DFT results

| Compound | System | Functional | Remark | Nearest-neighbour distance from Rh [Å] |
|---|---|---|---|---|
| extra Rh atom in amorphous SiOₓ with x = 1.75 | in the +3 charge state, mean over the most stable site of each cell | r2SCAN | this method missed its lab check; the glass is a bond-switching model; charge or spin leaves the guest in some cells; an electronic state is unsure | 2.17 |